Computed values

cubic LiBr(100)/hexagonal YCuO2(10-10) junction by r2SCAN+rVV10 -> work per unit area to separate the interface into two free surfaces 0.57 J m⁻², shortest film–substrate distance 1.84 Å, interface dipole (ID) -0.05 eV
Pm-3m CuAu3(110) on I-42d CuGaSe2(110) by r2SCAN+rVV10 -> shortest film–substrate distance 2.31 Å, interface dipole (ID) -0.09 eV
cubic BAs(110)/cubic PrN(100) junction by r2SCAN+rVV10 -> work per unit area to separate the interface into two free surfaces 0.56 J m⁻², shortest film–substrate distance 3.11 Å, interface dipole (ID) 1.25 eV
cubic Li2Te(111)/cubic K2Se(111) heterojunction by r2SCAN+rVV10 with HSE06 band edges -> valence band discontinuity ΔEv (positive if higher in Li2Te) 0.59 eV, conduction band discontinuity ΔEc (positive if higher in Li2Te) 0.55 eV